First-principles data

[r2SCAN+U+rVV10] KBa2MnCl8 (P-1): electrons per atom (filled shells, Cl 3p) = 5.7, band centre from the valence band top (filled shells, Cl 3p) = -1.74 eV
[r2SCAN meta-GGA] Pd7BiSb2 (I4/mmm): electrons per atom (filled shells, Sb 5s) = 1.5, band centre from the Fermi level (filled shells, Sb 5s) = -10.49 eV, electrons per atom (filled shells, Sb 5p) = 3.3, band centre from the Fermi level (filled shells, Sb 5p) = -4.34 eV